First-principles data

- LaPt4CuGa2(11-20) (space group #166), 10.6 Å thick: r²SCAN surface energy per unit area 1.3 J m-2
- Sc5GeTe4(110) (space group #87), 12.9 Å thick: r2SCAN+SOC (remark: doubtful: it includes the strain energy of another functional's geometry) surface energy per unit area 0.5 J m-2
- LiSrP (space group P-6m2), (11-20) surface, 8.5 Å film: r2SCAN+D4+SOC surface energy per unit area 0.9 J m-2
- Pd3Te2(0001) (space group #155), 5.3 Å thick: SG4 (remark: doubtful: it includes the strain energy of another functional's geometry) surface energy per unit area 1.1 J m-2